| compound | system | method | remark | energy of the triplet relative to the singlet [kJ/mol] |
|---|---|---|---|---|
| gaseous ScF | - | ωB97M-V//PBE0-D3(BJ) | spin-contaminated; a ground state's spin is unsure | 14.7 |
| gaseous MoH2(CH3)Cp | - | PBE0-D3(BJ)//ωB97X-D3(BJ) | - | 27.9 |
| gaseous PtO(CH3)2(cod) | cod: 1,5-cyclooctadiene | ωB97M-V//ωB97X-D3(BJ) | a species has a lower, rearranged form | 39.8 |
| gaseous RuO2(NH2O)(OH) | - | r²SCAN-D4//ωB97X-D3(BJ) | - | 31.1 |
| gaseous Co(iPr-amd)3 | iPr-amd: N,N'-diisopropylacetamidinato | ωB97M-V//PBE0-D3(BJ) | - | 64.5 |
| gaseous Ru(N(CH3)2)Cl3 | - | PBE0-D3(BJ)//ωB97X-D3(BJ) | - | 22.6 |
| gaseous Rh(EtCp)(CO) | - | r²SCAN-D4//ωB97X-D3(BJ) | - | 2.0 |
| gaseous Rh(acac)(CO) | acac: acetylacetonate | PW6B95-D3(BJ)//ωB97X-D3(BJ) | - | 41.9 |
| gaseous WO2 | - | PW6B95-D3(BJ)//ωB97X-D3(BJ) | spin-contaminated | 18.5 |
| gaseous NiCl2(PMe3)2 | - | ωB97M(2)//PBE0-D3(BJ) | a ground state's spin is unsure | 88.7 |
| gaseous ZrMe2 | - | PBE0-D3(BJ) | a ground state's spin is unsure | -8.1 |
| gaseous Mo(N(CH3)2)3(CH3O) | - | ωB97M-V//ωB97X-D3(BJ) | - | 35.0 |
| gaseous YBr | - | r²SCAN-D4//PBE0-D3(BJ) | - | 22.4 |
| gaseous Ni(dmap)2 | dmap: 1-dimethylamino-2-propoxide | PBE0-D3(BJ)//ωB97X-D3(BJ) | - | 5.3 |
| gaseous Mo(OSiH2OSiH2OH)(N(CH3)2)3 | - | PW6B95-D3(BJ)//ωB97X-D3(BJ) | - | 21.0 |
| gaseous Ni(dmae)2 | dmae: 2-dimethylaminoethoxo | ωB97M-V//PBE0-D3(BJ) | a ground state's spin is unsure | 15.0 |